Simulation summary

We ran PW91 on NaLiTaNbO6 [R3] (remark: doubtful: it includes the strain energy of another functional's geometry) and found that its formation energy referenced to the R3 phases of NaLiNb$_2$O$_6$ and NaLiTa$_2$O$_6$ is 2.722 meV atom⁻¹.